First-principles data

H added to a regular Ge-Ge bond near the nitridated GeO$_2$/Ge(001) interface, in the germanium, 1.1 Å away from interface 2 / HSE06 (remark: one site in one model; the passivant doesn't stay bonded at the defect; not checked against measurements) / ΔE$_{rxn}$ for passivation (ref. molecular H$_2$, E$_F$ at Ge midgap, neg. = exothermic) 0.10 eV
an O dangling bond (backed by one Si) with added H near the interface of amorphous SiO2 on monolayer MoS2, 1.5 Å into the amorphous SiO2 from interface 1 / HSE06+D3(BJ) (remark: one site in one model; a lower structure may be missing; this method missed its lab check) / ΔE of passivation with a H$_2$ molecular reference at E$_F$ = E$_{midgap}$(1L MoS$_2$), negative = exothermic -2.15 eV
Si vacancy with added 2 H near the interface of Si$_4$O$_5$N$_2$ on Si(001), in the silicon, 3.4 Å away from interface 1 / r2SCAN (remark: one site in one model; a nearby site is lower; a lower state of another sort isn't counted; a broken-symmetry spin state; not checked against measurements) / ΔE$_{rxn}$ for passivation (ref. molecular H$_2$, E$_F$ at Si midgap, neg. = exothermic) -1.84 eV
V_N + 2H defect close to the Al$_2$O$_3$/GaN(0001) interface, in the GaN, 1.5 Å away from interface 1 with Al$_2$O$_3$, gallium face (0001) / r2SCAN (remark: one site in one model; the defect moves or rebonds away from this site; includes a wider rearrangement of the stack; the passivant doesn't stay bonded at the defect; its depth differs with its charge; not checked against measurements) / reaction energy ΔE of passivation by atom exchange with H$_2$ molecules, for a Fermi level in the middle of the GaN band gap (ΔE < 0 if exothermic) 0.94 eV
O vacancy with 2 added H atoms near the monoclinic HfO$_2$(001)/amorphous SiO$_2$ interface, d = 5.9 Å from interface 1 into m-HfO$_2$ / HSE06 (remark: one site in one model; its depth differs with its charge; not checked against measurements) / passivation reaction energy (negative if exothermic) exchanging atoms with H2 molecules (Fermi level at mid-gap of monoclinic HfO2) -1.57 eV
Si on Ga's site with added H near the interface of Al2SiO5 on GaN(0001), in the GaN, 3.5 Å away from interface 1 with Al$_2$SiO$_5$, gallium face (0001) / r2SCAN (remark: one site in one model; the passivant doesn't stay bonded at the defect; not checked against measurements) / reaction energy ΔE of passivation by atom exchange with H$_2$ molecules, for a Fermi level in the middle of the GaN band gap (ΔE < 0 if exothermic) 1.29 eV
O vacancy with added H near the interface of SiO$_2$ on the polar faces of GaN, Ga-face (0001) GaN/a-SiO$_2$ interface 1, 5.8 Å into the SiO$_2$ / HSE06 (remark: one site in one model; the passivant doesn't stay bonded at the defect; the defect moves or rebonds away from this site; not checked against measurements) / reaction energy ΔE of passivation by atom exchange with H$_2$ molecules, for a Fermi level in the middle of the GaN band gap (ΔE < 0 if exothermic) -1.07 eV
V_O–H complex near the a-Al$_2$O$_3$/a-InGaZn$_4$O$_7$ interface, 0.4 Å from interface 2 on the amorphous Al$_2$O$_3$ side / HISS (remark: one site in one model; the defect moves or rebonds away from this site; a lower state of another sort isn't counted; an unsure charge correction; a lower structure may be missing; the passivant doesn't stay bonded at the defect; includes a wider rearrangement of the stack; not checked against measurements) / reaction energy of passivation with H$_2$ as the atomic reservoir, E$_F$ at midgap of amorphous InGaZn$_4$O$_7$ (negative if exothermic) -1.42 eV
V_O–H complex near the a-La$_2$O$_3$/a-SiO$_2$ interface, 6.1 Å from interface 1 on the amorphous La$_2$O$_3$ side / HISS (remark: one site in one model; a nearby site is lower; a lower state of another sort isn't counted; a lower structure may be missing; the passivant doesn't stay bonded at the defect; its depth differs with its charge; not checked against measurements) / reaction energy of passivation with H$_2$ as the atomic reservoir, E$_F$ at midgap of amorphous La$_2$O$_3$ (negative if exothermic) -1.59 eV
O dangling bond (backed by one Si) with added H near the interface of SiO2 on Si(111), 4.2 Å from interface 1 on the amorphous SiO$_2$ side / HSE06 (remark: one site in one model; the defect moves or rebonds away from this site; its rebonding leaves an atom further out short of a bond; a lower structure may be missing; this method missed its lab check) / ΔE$_{rxn}$ for passivation (ref. molecular H$_2$, E$_F$ at Si midgap, neg. = exothermic) -0.47 eV
an O vacancy with added H near the interface of Al2O3 on cation-terminated In0.5Ga0.5As(001), 0.1 Å into the In0.5Ga0.5As from interface 1, the upper cation-terminated (001) face of In0.5Ga0.5As against Al2O3 / HISS (remark: one site in one model; the passivant doesn't stay bonded at the defect; not checked against measurements) / reaction energy ΔE of passivation by atom exchange with H$_2$ molecules, for a Fermi level in the middle of the In$_{0.5}$Ga$_{0.5}$As band gap (ΔE < 0 if exothermic) -0.19 eV